Simulation summary

ZrTiGe (I4/mmm, #139)
functional: DFT-LDA
DOS within ~0.2 eV of E_F: 0.852 states/eV per atom
structural energy difference relative to the P-62m form: 6.52 meV atom⁻¹

Pb5SSe4 (R3m, #160), same cell size and shape as Hg5SSe4
functional: HISS
theoretical energy gap: 0.44 eV

half-Heusler ZrRuTe, +2.4% uniaxial deformation along [111], cell otherwise fixed
functional: DFT-LDA
strain-induced change in total energy: 8.473 meV atom⁻¹
stress along the uniaxial loading direction (positive for tension): 5.585 GPa

IrPtAl2 (Cmme, #67)
functional: GGA-PBEsol
minimum optical phonon frequency ω_min at the Γ point (imaginary modes negative): 35.28 cm-1
electron-phonon coupling constant λ: 0.448
mean free path l_e of conduction electrons at 300 K: 6.163 nm

MoV2S4Se2 (P-3m1, #164)
functional: vdW-DF2
remark: doubtful
V/N: 21.1 Å^3/atom

Li2HfI6 (P-31m, #162)
functional: DFT-LDA
hole eff. mass (directional harmonic avg.): 0.492 m0
VRH shear modulus G: 12.17 GPa
Young's modulus (Voigt–Reuss–Hill average): 30.29 GPa
second-order elastic constant C11: 45.08 GPa
second-order elastic constant C12: 12.64 GPa

Cd3Cu2ZnO6 (C2)
functional: MACE-MPA-0 (machine-learned potential)
ΔE_f: -0.92 eV per atom

CaF2 (P-62m, #189)
functional: GGA-PBEsol
static k value: 14.4
experiment: CaF2 (fluorite, Fm-3m): static permittivity = 6.76 (at 1 MHz)

Ta2S5 (C2/c, #15)
functional: GGA-PBEsol
V/N: 20.5 Å^3/atom

D019 Fe3Ga (P6_3/mmc, #194), (10-10) in-plane biaxial strain of +1.6%
functional: GGA-PBEsol
magnetic moment per atom: 1.62 Bohr magnetons per atom

CsVS2 (C2/c, #15), uniaxially strained by -1% along [010]
functional: GGA-PBEsol
DOS within ~0.2 eV of E_F: 0.577 states/eV per atom
spin polarization near E_F: -48.63 %
maximum local spin moment: 0.334 μ_B
strain-induced change in total energy: 0.176 meV atom⁻¹
stress along the uniaxial loading direction (positive for tension): -0.191 GPa

Hg2Ag3 (C2/m, #12)
functional: vdW-DF-cx
remark: without LO-TO splitting
maximum zone-center phonon frequency (no LO-TO splitting): 159 cm-1

H2GaBr5 (P1, #1)
functional: r2SCAN+D3(BJ)
remark: doubtful
hole eff. mass (directional harmonic avg.): 1.536 m0

Au3TaSe2Te2 (Cmm2)
functional: r²SCAN
theoretical energy gap: 0.95 eV

Hf2OS (P6_3/mmc, #194), same cell size and shape as Hf2CS
functional: GGA-PBEsol
DOS within ~0.2 eV of E_F: 0.783 states/eV per atom

wurtz-stannite Ag2CdSiS4, (010) in-plane biaxial strain of +1.6%
functional: GGA-PBEsol
strain-induced change in total energy: 2.771 meV atom⁻¹
average in-plane stress (tensile positive): 1.308 GPa